Simulation summary

crystal  method  remark  200 °C forward rate constant per site at unit coverages, log10(k/s⁻¹)  300 °C forward rate constant per site at unit coverages, log10(k/s⁻¹)  400 °C forward rate constant per site at unit coverages, log10(k/s⁻¹)  base-10 logarithm of the per-site reverse rate constant in s⁻¹ at 300 °C and unit coverages
conversion of adsorbed CH$_{3}$C(CH$_{2}$)C(CH$_{2}$)(CH$_{3}$)O and adsorbed oxygen into adsorbed CH$_{3}$C(CH$_{2}$)(O)C(CH$_{2}$)CH$_{2}$ and adsorbed OH on Ru(10$\bar{1}$1)  harmonic transition-state theory on rev-vdW-DF2  this method missed its lab check on barriers  -0.5  1.9  3.6  2.6